{"formula": "LiHg2GaSe4", "sg": "I-4", "xc": "PET-OMat-S+D3(BJ) (machine-learned potential)", "lowest optical phonon frequency at Γ (imaginary shown as negative) [cm-1]": 24.97}